{"formula": "low-cristobalite SiO₂(101) (single-silanol coverage: 4.9 nm⁻²)", "case": "band of the Si-O stretch of O bonded to Hf and Si (mixed with the bend of OH bonded to Hf and Si; Hf-O stretch of O bonded to Hf and Si; one mode per cell) at the reacting site before the step O-HfCl(OH)2* + H2O → O-Hf(OH)3* + HCl (earlier: HfCl4 binds at O-H and loses Cl as HCl, then H2O replaces the grafted group's Cl with OH, releasing HCl (twice)), slab model with a cell area of 1.6 nm²", "xc": "PBEsol", "remark": "such values missed their lab check in r2SCAN+rVV10", "harmonic vibrational frequency [1/cm]": 1016}